Computed values

TiN(100) after 1.4 per nm² N-to-2 O replacements on the bare surface, recoil ejection of TiO from the surface, kick along the outward normal to the group TiO as a whole with ligands that it shared with its neighbours, which has 4 Ti-N and 4 O-Ti bonds to the surface and whose Ti lies 2.24 Å below the highest atom, 0.71 nm² cell at 0 K, one trajectory after a recoil of 12.45 eV / r2SCAN molecular dynamics / force on TiO at 8.82 fs (positive back toward the surface): 3.72 eV/Å / force on TiO at 18.4 fs (positive back toward the surface): 5.45 eV/Å / force on TiO at 29.06 fs (positive back toward the surface): 5.71 eV/Å / force on TiO at 42.02 fs (positive back toward the surface): 3.02 eV/Å / force on TiO at 60.04 fs (positive back toward the surface): 2.17 eV/Å / force on TiO at 82.49 fs (positive back toward the surface): 1.46 eV/Å